Computed values

Within the Boltzmann equation for a metal (r²SCAN, scaled by Ziman's formula, with PBEsol's spin-orbit correction), HfW7 in Im-3m is found to have a Ziman resistivity ρe-ph at T = 77 K (r²SCAN plus SOC correction, if any) of 0.85 μΩ-cm. RbPt4Sn12 in #204 was studied in the Boltzmann equation for a metal (r²SCAN, scaled by Ziman's formula, with PBEsol's spin-orbit correction), where its Ziman resistivity ρe-ph at T = 77 K (r²SCAN plus SOC correction, if any) equals 17.36 μΩ-cm. Within the Boltzmann equation for a metal (r²SCAN, scaled by Ziman's formula, with PBEsol's spin-orbit correction), RbAu4In6 in P-6m2 is found to have a Ziman resistivity ρe-ph at T = 77 K (r²SCAN plus SOC correction, if any) of 4.48 μΩ-cm. Hf5Si3 in #193 was studied in the Boltzmann equation for a metal (r²SCAN, scaled by Ziman's formula, with PBEsol's spin-orbit correction), where its Ziman resistivity ρe-ph at T = 77 K (r²SCAN plus SOC correction, if any) equals 6.74 μΩ-cm.